a freestanding (100)-oriented antipolar Pbca Hf0.5Zr0.5O2 thin film with a thickness of 6 cation layers (indexed with a = 10.0 Å, b = 5.2 Å, c = 5.1 Å, alternating Hf/Zr layers, coverage of 2 HCl per 27 Å² surface cell on each side) was studied in r2SCAN on r2SCAN+rVV10 geometries (remark: not checked against measurements), where its surface energy (mean of both faces, relative to the crystal and free HCl at 0 K) equals -0.22 J/m², its energy relative to the bulk monoclinic (P21/c) phase and free HCl at 0 K equals -19.8 meV per cation and its energy of the crystal that it was cut from relative to the bulk monoclinic (P21/c) phase equals 40.9 meV per cation.